Simulation summary

[HSE] polar orthorhombic (Pca21) Hf0.5Zr0.5O2 with Y on 6.25% of the cation sites and P on 6.25% of the cation sites, stress-free, one quasi-random Hf14Zr14Y2P2O64 cell, single domain, axis 1 the long one and 3 along the polarization as counted from fluorite (remark: not checked against measurements): elastic constant C44 = 77 GPa, elastic constant C55 = 54 GPa, elastic constant C66 = 87 GPa